DFT results

According to HSE06 hybrid DFT, the (10-10) surface of NaICl2 in P63/mmc (11.4 Å film) has a valence band maximum below the vacuum level of 6.8 eV. According to GGA-PBEsol, Hf$_4$Cu$_4$Ge$_2$Si$_2$Bi$_3$Sb in #42 has a formation energy of -0.2 eV/atom. At the vdW-DF-cx level, the (010) surface of Ti3Nb in Amm2 (4.7 Å film) (remark: doubtful: it includes the strain energy of another functional's geometry) shows a surface formation energy of 2.2 J m⁻². According to r2SCAN meta-GGA, a neutral scandium-on-aluminum antisite in Sc-Mo-Al compound Sc$_2$MoAl$_3$ in #166 (supercell size: 24 atoms, reference: pure elements) has an energy of formation of 1.7 eV. According to r2SCAN meta-GGA, Au substituting for Pt (8-fold site) in Ca2Pt6Pd2P in Cm (1 in 18) has a lattice parameter a of 5.365 Å, a lattice constant b of 17.40 Å, a cell parameter along the c axis of 4.258 Å, an average nearest-neighbor distance at the 8-coordinate dopant site of 2.729 Å and a ΔV/V (per-atom volumes) of 0.449 %. At the HSE06 hybrid DFT level, a (100) film of CoSe2 (about 9 Å thick, with S for the outermost Se) shows a D(E) averaged from about 0.2 eV below to about 0.2 eV above E$_F$ of 0.499 states/eV per atom. At the r2SCAN meta-GGA level, the magnesium zinc oxide Mg$_2$ZnO$_3$ in #131 shows a computed largest eigenvalue gap in the neighborhood of the Fermi level of 2.493 eV and a computed E$_{gap}$ (HOMO-LUMO) of 2.493 eV. At the HSE12 level, the hafnium palladium germanide Hf$_2$PdGe$_2$ in #127 shows a computed band gap of 0.0 eV. According to HISS, a (100)-oriented Zn$_3$STe$_2$ surface in #44 (12.4 Å thick) has a conduction band minimum below the vacuum level of 3.2 eV. At the r2SCAN+D3(BJ) level, a (010)-oriented scandium dioxide surface in #12 (5.0 Å thick) shows a surface formation energy of 1.9 J m⁻². According to rev-vdW-DF2, substitutional molybdenum on the niobium site (next to 1 C and 4 N) in AlNbCN in #156 (on 1 of 12 sublattice sites) has a D(E) averaged from about 0.4 eV below to about 0.4 eV above E$_F$ of 0.175 states/eV per atom. At the GGA-PBEsol level, the tantalum tungsten nitride Ta$_2$WN$_3$ in #187 shows a lowest ω$_{opt}$(Γ) (< 0 if imaginary) of 118.2 cm⁻¹. At the r2SCAN meta-GGA level, BaLaNO in #160 shows a formation energy of -2.1 eV/atom. At the r2SCAN+D3(BJ) level, the (001) surface plane of calcium vanadium nitride Ca$_3$VN$_3$ in #63 (7.5 Å thick) shows a surface formation energy of 1.2 J m⁻². According to HSE06 hybrid DFT, the (101) surface plane of calcium gold germanide Ca$_5$Au$_4$Ge in #123 (10.4 Å thick) (remark: doubtful: it includes the strain energy of another functional's geometry) has a surface formation energy of 0.8 J m⁻². According to Stillinger-Weber (force field), Hg$_2$Zn$_3$S$_4$Se in #119 has a lowest ω$_{opt}$(Γ) (< 0 if imaginary) of 42.98 cm⁻¹. According to HSE06 hybrid DFT, the Cu-Au-In compound CuAu$_3$In$_8$ in #89 has a computed band gap of 0.0 eV. According to r2SCAN+D3(BJ), a sheet of W2STe3 in Pm (1 layer) has an average nearest-neighbour interatomic distance of 2.592 Å, a thickness between the outermost atoms of 3.794 Å, a lattice parameter a of 3.389 Å and a lattice constant b of 6.234 Å. According to HSE03, K$_2$CrOF$_5$ in #15 has a computed largest eigenvalue gap in the neighborhood of the Fermi level of 3.644 eV, a computed E$_{gap}$ (HOMO-LUMO) of 3.644 eV and a maximum local spin moment of 1.035 μB. At the HSE06 hybrid DFT level, a (100)-oriented ordered Sn$_{0.5}$Ge$_{3.5}$C surface in #119 (3.7 Å thick) (remark: doubtful) shows an electron work function of 4.1 eV. At the r2SCAN meta-GGA level, substitutional lead on the tantalum site in titanium tantalum vanadium germanide TiTaV$_2$Ge$_2$ in #99 (on 1 of 4 sublattice sites) shows a lattice parameter a of 3.653 Å, a cell parameter along the c axis of 7.006 Å, an average nearest-neighbor distance at the 5-coordinate dopant site of 2.786 Å and a ΔV/V (per-atom volumes) of 3.570 %. According to GGA-PBEsol, K$_4$Ca$_4$As$_3$P in #107 has a volume per atom of 32 Å³/atom. According to SCAN, a neutral Xe interstitial in BaMnZnF6 in P312 (27-atom cell, from the pure elements) (remark: doubtful: it includes the strain energy of another functional's geometry) has an energy of formation of 2.1 eV. At the PET-MAD-S 1.6 (machine-learned potential) level, ordered InP$_{0.75}$As$_{0.25}$ in #156 shows a bulk modulus of 63 GPa. According to GGA-PBEsol, Bi substituting for Si in UOs2Si2 in Fmmm (1 in 16) has a lattice parameter a of 5.835 Å, a lattice constant b of 5.846 Å, a cell parameter along the c axis of 9.643 Å, an average nearest-neighbor distance at the 5-coordinate dopant site of 2.631 Å and a ΔV/V (per-atom volumes) of 2.118 %. At the GGA-PBEsol level, a (001)-oriented strontium selenate surface in #88 (9.1 Å thick) shows a computed min. direct gap of 3.686 eV. According to r2SCAN meta-GGA, the (11$\bar{2}$0) surface plane of Sc-Pt-Au-Zn compound Sc$_4$PtAu$_2$Zn in #166 (4.7 Å thick) has a surface formation energy of 1.3 J m⁻². At the r2SCAN+rVV10 level, a neutral Tl-on-V antisite in Tl2VF6 in Fm-3m (36-atom cell, from the pure elements) (remark: doubtful: the reference from which the result counts may be unsound) shows an energy of formation of 5.6 eV. At the r2SCAN meta-GGA level, substitutional phosphorus on the sulfur site in Pb$_7$S$_2$Se$_5$ in #12 (on 1 of 6 sublattice sites) shows a substitution energy E$_{sub}$ of 2.0 eV. At the rVV10 level, a 2D sheet of manganese cobalt selenide MnCo$_2$Se$_6$ in #12 (2-layer-thick film) shows a D(E) averaged from about 0.2 eV below to about 0.2 eV above E$_F$ of 0.490 states/eV per atom, a DOS spin polarization near E$_F$ of 8.80 % and a maximum local spin moment of 2.790 μB. According to HISS+SOC, a (11$\bar{2}$0)-oriented HgAlSCl surface in #156 (5.4 Å thick) has a valence band maximum below the vacuum level of 7.1 eV. According to r2SCAN meta-GGA, the (10-10) surface of MgYAl4 in P-3m1 (4.8 Å film) (remark: doubtful) has a D(E) averaged from about 0.2 eV below to about 0.2 eV above E$_F$ of 0.494 states/eV per atom.